Calculated properties

## CuCr2O4 in I41/amd
HSE06 results
theoretical band gap: 2.23 eV

## tetragonal AlInMgTe4 in #82
r2SCAN+rVV10 results
theoretical band gap: 1.75 eV

## YAG (Y3Al5O12) in Ia-3d
G0W0 with spin-orbit coupling results
theoretical band gap: 7.41 eV
measured: optical gap = 6.4 eV (garnet, single crystal)

## tetragonal GaZn2AgS4 in #121
HSE06 results
theoretical band gap: 2.72 eV

## Ra2NF in R-3m
HSE06 results
theoretical band gap: 1.63 eV

## rhombohedral Mg3Rb2H8 in #166
HSE06 results
theoretical band gap: 4.19 eV

## tetragonal Co4NaB4 in #86
r2SCAN results
theoretical band gap: 0.00 eV

## monoclinic ScLi3Cl6 in #5
HSE06 results
theoretical band gap: 5.54 eV

## Sc6IrO12 in R-3
HSE06 results
theoretical band gap: 2.03 eV

## monoclinic Al2Sc4O9 in #14
HSE06 results
theoretical band gap: 6.23 eV

## monoclinic Mn4SrO8 in #14
HSE06 results
theoretical band gap: 2.52 eV

## MgAl2SiN4 in I-42m
HSE06 results
theoretical band gap: 4.48 eV

## rhombohedral Ba2SrP2O8 in #166
HSE06 results
theoretical band gap: 7.17 eV

## LaAs2 in P21/c
HSE06 results
theoretical band gap: 0.42 eV

## Sm2MnTiO6 in P21/c
HSE06 results
remark: 4f levels left out
theoretical band gap: 2.88 eV

## orthorhombic Al2CoY in #63
r2SCAN results
theoretical band gap: 0.00 eV

## cubic Hf3SiO8 in #215
HSE06 results
theoretical band gap: 6.03 eV

## rhombohedral MgCN2 in #166
HSE06 results
theoretical band gap: 5.05 eV

## trigonal Th3SiBi2 in #164
r2SCAN results
theoretical band gap: 0.00 eV

## γ-Ca3P2O8
HSE06 results
theoretical band gap: 7.48 eV

## tetragonal AlGaSb2 in #122
r2SCAN+rVV10 results
theoretical band gap: 1.10 eV

## Li2VF5 in C2/c
HSE06 results
theoretical band gap: 3.75 eV

## orthorhombic VPtO4 in #65
HSE06 results
theoretical band gap: 1.32 eV

## orthorhombic BeZnO2 in #26
HSE06 results
theoretical band gap: 4.43 eV